DFT results

Within HSE06 ΔSCF on r2SCAN+rVV10 geometries, a C atom (in C2H5Zn; bonded to 2 H, C and Zn) of the adsorbed product of the step O-H* + ZnEt2 → O-ZnEt* + C2H6 on hydroxylated (001) surface of monoclinic HfO2 with 7.6 bridging OH groups per nm² (coverage 0.95 × 10¹⁴ cm⁻²) (remark: not checked against measurements; the product may have lower forms) is found to have a C 1s CLS relative to C bonded to 2 H, C and Zn in gas-phase DEZ of -1.04 eV.
Within r2SCAN ΔSCF on r2SCAN+rVV10 geometries, a C atom (in C8H13HfO; bonded to H, 2 C and Hf; one of 4 alike) of the adsorbed product of the step O-H* + Hf(MeCp)2Me(OMe) → O-Hf(MeCp)Me(OMe)* + MeCpH on α-cristobalite SiO2(101) surface with 4.9 single silanol groups per nm² (coverage 0.61 × 10¹⁴ cm⁻²) (remark: not checked against measurements; the product may have lower forms) is found to have a core-level C 1s binding-energy shift (relative to C bonded to H, 2 C and Hf in gaseous Hf(MeCp)2Me(OMe), a mean over 4 such atoms) of 0.29 eV, an initial-state part of the C 1s shift (relative to C bonded to H, 2 C and Hf in gaseous Hf(MeCp)2Me(OMe), a mean over 4 such atoms) of 0.72 eV and a final-state (screening) part of the C 1s shift (relative to C bonded to H, 2 C and Hf in gaseous Hf(MeCp)2Me(OMe), a mean over 4 such atoms) of -0.43 eV.
Within PBEsol ΔSCF on r2SCAN+rVV10 geometries, a C atom (in C13H17HfO; bonded to 3 H and O) of reacted Hf(MeCp)2Me(OMe) (split into C13H17ClHfO (with Cl from the slab, with no bond to the surface) and CH3 (on Si)) on Cl/Si(100)-(2×1) (1 ML, one Cl per dimer atom) (coverage 0.42 × 10¹⁴ cm⁻²) (remark: not checked against measurements; other products may be lower) is found to have a core-level C 1s binding-energy shift (relative to C bonded to 3 H and O in gaseous Hf(MeCp)2Me(OMe)) of -0.49 eV.
A C atom (bonded to H and 2 C; one of 3 alike) of intact adsorbed pyridine on hydroxylated α-Al2O3(0001), with 5.1 terminal OH and 5.1 bridging OH per nm² (coverage 0.73 per nm²) was studied in r2SCAN ΔSCF on r2SCAN+rVV10 geometries (remark: not checked against measurements; a bond of the surface opens), where its C 1s core-electron binding-energy shift relative to C bonded to H and 2 C in pyridine vapor, mean over 3 such atoms equals 0.60 eV, its initial-state part of the C 1s shift (relative to C bonded to H and 2 C in gaseous pyridine, a mean over 3 such atoms) equals 1.51 eV and its final-state (screening) part of the C 1s shift (relative to C bonded to H and 2 C in gaseous pyridine, a mean over 3 such atoms) equals -0.91 eV.
A C atom (in C4H12N2Sn; bonded to 3 H and N; one of 4 alike) of the adsorbed product of the step O-H* + O-Sn(NMe2)3* → (O)2Sn(NMe2)2* + HNMe2 (earlier: Sn(NMe2)4 binds at O-H and loses NMe2 as HNMe2) on hydroxylated (010) face of beta-Ga2O3 bearing 5.8 terminal and 5.8 bridging OH groups per square nanometer (coverage 0.73 × 10¹⁴ cm⁻²) was studied in HSE06 ΔSCF on r2SCAN+rVV10 geometries (remark: not checked against measurements; the product may have lower forms), where its ΔBE(C 1s) relative to C bound to 3 H and N in TDMASn vapor equals -0.96 eV.
Within RPBE ΔSCF on r2SCAN+rVV10 geometries, a C atom (bonded to 2 H and 2 C; one of 2 alike) of intact adsorbed (benzene)(1,3-cyclohexadiene)ruthenium on Ru(0001)-p(2×2)-O (θ = 1/4, hcp sites) (coverage 0.99 × 10¹⁴ cm⁻²) (remark: not checked against measurements; partly dissociated, with a bond stretched by over 18%; at best metastable, as a reacted form is lower) is found to have a core-level C 1s binding-energy shift (relative to C bonded to 2 H and 2 C in gaseous Ru(C6H6)(chd), after adding the adsorbate-free surface's work function) of -0.07 eV.
Within r2SCAN ΔSCF on HSE06 geometries, an added C atom (bonded to 1 O at 1.41 Å, 2 N at 1.53 to 1.55 Å and 1 C at 1.58 Å; 0.9 Å into the 4H-SiC from the interface) at C on Si's site (charge 0; 0.9 Å into the 4H-SiC from the interface) in a stack of N-incorporated SiO2 on 4H-SiC(11-20) (remark: atoms' shifts narrowly missed their lab check; one small model of the interface) is found to have a C 1s core-level shift (CLS) referenced to the average binding energy inside the 4H-SiC with the defect absent of 6.06 eV.
The (P_S–C_S) defect complex in 2H-molybdenum disulphide in P6_3/mmc, #194 (2H polytype, at the measured lattice, charge -1, atom: C with 3 Mo at 2.01 Å and 1 P at 2.10 Å, part of the defect) was studied in HSE06 ΔSCF on r2SCAN geometries (remark: such values missed their lab check), where its ΔE_B(C 1s) relative to C_S (q = -2) equals 1.91 eV.
A C atom (bonded to O and 2 C; one of 2 alike) of intact adsorbed acetylacetone (enol) on fluorinated ZnO(10-10) surface of wurtzite, 11.9 F per nm² (coverage 0.75 × 10¹⁴ cm⁻²) was studied in PBEsol ΔSCF on r2SCAN+rVV10 geometries (remark: not checked against measurements; the surface is metastable, as it has a lower form; at best metastable, as a reacted form is lower; a bond of the surface opens; less sure, as electrons probably drifted into a level that the hole pulls down), where its core-level C 1s binding-energy shift relative to C bonded to O and 2 C in gaseous Hacac, C-O 1.25 Å, C-C 1.43 to 1.50 Å equals 0.81 eV.
A C atom (in C2H5Zn; bonded to 2 H, C and Zn) of the adsorbed product of the step ZnEt2 → ZnEt* + Et* on pristine AlN (10-10) facet (coverage 1.08 × 10¹⁴ cm⁻²) was studied in HSE06 ΔSCF on r2SCAN+rVV10 geometries (remark: not checked against measurements; the product may have lower forms), where its C 1s CLS relative to C bonded to 2 H, C and Zn in gas-phase DEZ equals -0.28 eV.
Within r2SCAN ΔSCF on r2SCAN+rVV10 geometries, a C atom (in C5H5Zr; bonded to H, 2 C and Zr; one of 5 alike) of the adsorbed product of the step O-H* + (O)2Zr(C5H5)(NMe2)* → (O)3Zr(C5H5)* + HNMe2 (earlier: ZrCp(NMe2)3 binds at O-H and loses NMe2 as HNMe2, then the grafted group loses NMe2 as HNMe2 to another O-H) on hydroxylated (-111) surface of monoclinic ZrO2 with 4.5 bridging OH groups per nm² (coverage 0.75 × 10¹⁴ cm⁻²) (remark: not checked against measurements; the product may have lower forms) is found to have a shift in C 1s binding energy relative to the C with H, 2 C and Zr neighbours in gaseous ZrCp(NMe2)3 of -0.30 eV, an initial-state part of the C 1s shift (relative to C bonded to H, 2 C and Zr in gaseous ZrCp(NMe2)3) of 0.45 eV and a final-state (screening) part of the C 1s shift (relative to C bonded to H, 2 C and Zr in gaseous ZrCp(NMe2)3) of -0.75 eV.
A C atom (bonded to 3 H and N; one of 4 alike) of intact adsorbed Zr(NEtMe)4 on pristine Cu(111) (coverage 0.67 × 10¹⁴ cm⁻²) was studied in RPBE ΔSCF on r2SCAN+rVV10 geometries (remark: not checked against measurements), where its core-level C 1s binding-energy shift (relative to C bonded to 3 H and N in gaseous Zr(NEtMe)4, a mean over 4 such atoms, after adding the adsorbate-free surface's work function) equals -0.78 eV.